Calculated properties

Formula & Case & Theory & Remark & lg r at 400 °C (reaction frequency r per bond in s⁻¹, gas uptake equilibrated at 1 bar) & lg r at 900 °C (reaction frequency r per bond in s⁻¹, gas uptake equilibrated at 1 bar) \\
\hline
amorphous-phase Al2SiO5 & reaction Al-O + NH3 → Al-NH2 + H-O of one molecule with one Al-O bond, for one representative 1.8 Å Al–O bond, attacked Al coordinated by 4 O, leaving O by 3 Al, at 123° and 127° to the breaking bond & transition-state theory on r2SCAN+rVV10 & not checked against measurements; a learned potential made the glass; other bonds change too; the search is unsure in glasses with a metal; the attacked bond doesn't fully break; no tunnelling or back reaction & -18.0 & -8.5 \\